DFT results

We ran DFT-r2SCAN on a (1 1 0) slab of Nb₄W₃Mo₄ (space group C2/m, no. 12) (4.4 Å slab) and found that its electron work function is 4.22 eV.
When TiCo₃ (space group R-3m, no. 166) is calculated with DFT-PBEsol, the magnetic moment per atom is 0.68 μB per atom.
We ran optPBE-vdW on a substitutional bismuth impurity at the tellurium site (Bi_Te) in AuTeH (space group P-1, no. 2) (1 out of 12) (remark: doubtful: it includes the strain energy of another functional's geometry) and found that its substitution energy is 0.49 eV.
We ran r²SCAN+SOC on La substituting for Ba (12-fold site) in BaGe3 (space group I4/mmm) (1 in 8) (remark: doubtful: it includes the strain energy of another functional's geometry) and found that its substitution energy is -0.55 eV.
When a (0 1 0) slab of CaNi₂In₂ (space group C2/m, no. 12) (11.9 Å slab) is calculated with DFT-r2SCAN, the density of states within about 0.2 eV of the Fermi energy is 0.690 states/eV per atom.
We ran DFT-PBEsol on MgHgS2 (space group P1) and found that its calculated maximum bandgap in the neighbourhood of the Fermi energy is 1.056 eV and its calculated highest occupied to lowest unoccupied eigenvalue gap is 1.056 eV.
We ran TM on a substitutional lithium impurity at the nickel site (Li_Ni) in L12 MnNi₃ (1 out of 24) (remark: doubtful: it includes the strain energy of another functional's geometry) and found that its substitution energy is 0.81 eV.
When the (101) surface of LaPd4Sn2 (space group I4/mcm) (5.8 Å film) is calculated with DFT-HSE06 (remark: doubtful: it includes the strain energy of another functional's geometry), the surface formation energy is 1.11 J m⁻².
When La₂AlGaO₆ (space group P2₁/c, no. 14) is calculated with DFT-HSE06, the bulk modulus B_0 is 189 GPa.
When a neutral platinum-on-germanium antisite (Pt_Ge) in Zr₆PtGe₂ (space group P31m, no. 157) (27-atom host supercell) is calculated with DFT-PBEsol, the density of states within about 0.4 eV of the Fermi energy is 0.989 states/eV per atom.
When ScInZnSe3 (space group Cmcm) is calculated with DFT-r2SCAN, the volume per atom is 24.9 Å³ per atom.
When Ti₂Zr₂Se₇Te (space group Pm, no. 6) is calculated with DFT-HSE06, the density of states within about 0.4 eV of the Fermi energy is 0.127 states/eV per atom.
We ran HSE06+D3(BJ) on Nb₂RhS₆ (space group C2/m, no. 12) and found that its density of states within about 0.2 eV of the Fermi energy is 0.164 states/eV per atom.
We ran DFT-r2SCAN on a substitutional tungsten impurity at the titanium site (W_Ti) in CrTi₂Ge₂ (space group P4/mbm, no. 127) (1 out of 12) and found that its a-axis lattice constant is 6.411 Å, its unit-cell parameter c is 3.608 Å, its mean distance between the dopant and its 6 nearest neighbours is 2.638 Å and its relative variation of the volume per atom is -0.233 %.
When a neutral titanium-on-nickel antisite (Ti_Ni) in Ti₂WNi (space group Fm-3m, no. 225) (relative to the pure elements, supercell of 32 atoms) is calculated with DFT-HSE06 (remark: doubtful: it includes the strain energy of another functional's geometry), the defect formation enthalpy ΔH_f is 0.66 eV.
We ran DFT-r2SCAN on Cs₂YbBr₃Cl (space group Immm, no. 71) and found that its average distance from Br to the nearest atom is 2.843 Å.
We ran DFT-HSE06 on a neutral germanium vacancy (V_Ge) (site 2 of 2) in ordered Sn₀.₂₅Ge₀.₇₅Se₂ (space group C2, no. 5) (36-atom host supercell) and found that its mean outward displacement of first-shell atoms from the defect site is -0.416 Å and its maximum change in position of a host atom is 2.297 Å.
We ran DFT-r2SCAN on a neutral copper vacancy (V_Cu) (9-fold site) in AgCu₂Al (space group P4mm, no. 99) (relative to the pure elements, supercell of 32 atoms) and found that its defect formation enthalpy ΔH_f is 0.70 eV.
We ran DFT-PBEsol on BaRh₂In (space group R-3m, no. 166) and found that its heat of formation is -0.28 eV atom⁻¹.
We ran LDA (VWN) on a (1 0 0) slab of Ti₄N₃ (space group I4/mmm, no. 139) (10.4 Å slab) (remark: doubtful: it includes the strain energy of another functional's geometry) and found that its surface formation energy is 1.94 J m⁻².
When Zr₂TiN (space group Immm, no. 71) is calculated with DFT-r2SCAN, the volume per atom is 16.9 Å³ per atom.
When a (1 1 0) slab of Ru₄Rh₅ (space group I4/mmm, no. 139) (11.3 Å slab) is calculated with r²SCAN+rVV10 (remark: doubtful: it includes the strain energy of another functional's geometry), the surface formation energy is 3.68 J m⁻².
When a substitutional platinum impurity at the nickel site (Pt_Ni) in Ru₃NiAl₄ (space group I4/mmm, no. 139) (1 out of 4) is calculated with DFT-PBEsol, the a-axis lattice constant is 4.177 Å, the unit-cell parameter c is 11.88 Å, the mean distance between the dopant and its 8 nearest neighbours is 2.608 Å and the relative variation of the volume per atom is 0.960 %.
When a substitutional strontium impurity at the barium site (Sr_Ba) in Ba₂Mg₁₇ (space group R-3m, no. 166) (1 out of 4) is calculated with r²SCAN-L, the density of states within about 0.4 eV of the Fermi energy is 0.511 states/eV per atom.